HSE06 run on F6MgSrZn [P312, #149], (0001) in-plane biaxial strain of +0.5% finished: lattice constant a = 5.333 Å, lattice constant c = 5.178 Å, density = 3.793 g/cm³, mean distance to the nearest neighbour = 2.051 Å, shortest distance from Mg to its first shell of neighbours = 1.993 Å, longest distance from Mg to its first shell of neighbours = 1.993 Å
r²SCAN run on Al2Ir2MnPdTi2 [P-4m2, #115] finished: lattice constant a = 4.248 Å, lattice constant c = 6.165 Å, density = 10.38 g/cm³, mean distance to the nearest neighbour = 2.598 Å, shortest distance from Al to its first shell of neighbours = 2.604 Å, longest distance from Al to its first shell of neighbours = 3.209 Å